First-principles data

HSE06 on r²SCAN+rVV10 geometries predicts that polar orthorhombic (Pca21) ZrO2 with Sc on 6.25% of the cation sites and compensating vacancies on 1.56% of the O sites (clamped to the polar phase's (111) plane at +1% biaxial strain, in its own lowest orientation, one quasi-random Zr30Sc2O63 cell) (remark: not checked against measurements) has a highest occupied state relative to that of the polar Pca2_1 film (anion alignment) of 0.00 eV and a conduction-band offset relative to the polar Pca21 film (anion-aligned) of 0.00 eV.
HSE06 on r²SCAN+rVV10 geometries gives polar orthorhombic (Pca21) Hf$_{0.5}$Zr$_{0.5}$O$_{2}$ with Mg on 3.12% of the cation sites and compensating vacancies on 1.56% of the O sites (epitaxially strained to the (001) plane of the polar phase at -3% biaxial strain, in its own lowest-energy orientation, single Zr$_{16}$Hf$_{15}$MgO$_{63}$ SQS) (remark: not checked against measurements) a highest occupied state relative to that of the polar Pca2_1 film (anion alignment) of -0.10 eV and a conduction-band offset relative to the polar Pca21 film (anion-aligned) of -0.12 eV.
HSE06 on r²SCAN+rVV10 geometries gives monoclinic ZrO$_{2}$, space group P21/c, with Ti substituted on 6.25% of the cation sublattice (epitaxially strained to the (111) plane of the polar phase at +2% biaxial strain, in its own lowest-energy orientation, single Zr$_{30}$Ti$_{2}$O$_{64}$ SQS) (remark: not checked against measurements) a highest occupied state relative to that of the polar Pca2_1 film (anion alignment) of -0.15 eV and a conduction-band offset relative to the polar Pca21 film (anion-aligned) of 0.00 eV.
HSE06 on r²SCAN+rVV10 geometries predicts that t-phase HfO$_{2}$ (space group P42/nmc) with 6.25 cation% Ti (epitaxially strained to the (111) plane of the polar phase at +3% biaxial strain, in its own lowest-energy orientation, single Hf$_{30}$Ti$_{2}$O$_{64}$ SQS) (remark: not checked against measurements; the tetragonal cell is distorted, and is tetragonal only on average) has a highest occupied state relative to that of the polar Pca2_1 film (anion alignment) of -0.04 eV and a conduction-band offset relative to the polar Pca21 film (anion-aligned) of 0.20 eV.
HSE06 on r²SCAN+rVV10 geometries predicts that the tetragonal (P42/nmc) phase of ZrO$_{2}$ doped with Gd on 6.25% of cation sites, with 1.56% of the O sites vacant for charge compensation (epitaxially strained to the (111) plane of the polar phase at -2% biaxial strain, in its own lowest-energy orientation, single Zr$_{30}$Gd$_{2}$O$_{63}$ SQS) (remark: not checked against measurements; the polar phase is strongly distorted; 4f levels left out) has a highest occupied state relative to that of the polar Pca2_1 film (anion alignment) of -0.16 eV and a conduction-band offset relative to the polar Pca21 film (anion-aligned) of 0.17 eV.
HSE06 on r²SCAN+rVV10 geometries predicts that orthorhombic Pbcn HfO$_{2}$ (on a (001) polar-phase template at -2% epitaxial strain, each phase in its own minimum-energy orientation) (remark: not checked against measurements) has a highest occupied state relative to that of the polar Pca2_1 film (anion alignment) of -0.47 eV and a conduction-band offset relative to the polar Pca21 film (anion-aligned) of 0.04 eV.
HSE06 on r²SCAN+rVV10 geometries gives antipolar orthorhombic Pbca ZrO$_{2}$ with a strontium cation fraction of 3.12% and a compensating oxygen-vacancy concentration of 1.56% of O sites (epitaxially strained to the (111) plane of the polar phase at 0% biaxial strain, in its own lowest-energy orientation, single Zr$_{31}$SrO$_{63}$ SQS) (remark: not checked against measurements) a highest occupied state relative to that of the polar Pca2_1 film (anion alignment) of -0.10 eV and a conduction-band offset relative to the polar Pca21 film (anion-aligned) of 0.18 eV.
HSE06 on r²SCAN+rVV10 geometries predicts that polar orthorhombic (Pca21) ZrO$_{2}$ with Mg on 3.12% of the cation sites and compensating vacancies on 1.56% of the O sites (epitaxially strained to the (001) plane of the polar phase at +3% biaxial strain, in its own lowest-energy orientation, single Zr$_{31}$MgO$_{63}$ SQS) (remark: not checked against measurements) has a highest occupied state relative to that of the polar Pca2_1 film (anion alignment) of -0.02 eV and a conduction-band offset relative to the polar Pca21 film (anion-aligned) of 0.05 eV.